Calculated properties

Formula & Space group & System & Method & Result \\
\hline
calcium tantalum oxide (Ca4Ta2O9) & #14 & (10-2) slab, top layer Ca2O, then O, from the bulk band edges & r²SCAN & IP 5.19 eV \\
BaGeSiS4 & #11 & promethium replacing germanium & r2SCAN+rVV10 with HSE06 band edges & PL FWHM (300 K, hole capture, initial charge 0) 0.52 eV \\